DFT results

r2SCAN+rVV10 predicts that an O atom (in a molecule with no bond to the surface; bonded to C; accepting 2 H bonds from O) of intact adsorbed acetylacetone (enol) on α-cristobalite SiO2(101) with 2.4 OSiMe3 and 2.4 OH per nm² (coverage 0.61 per nm²) (remark: one of several forms of this termination; at best metastable, as a reacted form is lower) has a bond length d(O-C) of 1.27 Å, a shortest H-bond length H···A (accepted from O) of 1.52 Å and a Δz above the uppermost heavy atom of the adsorbate-free surface of -0.9 Å.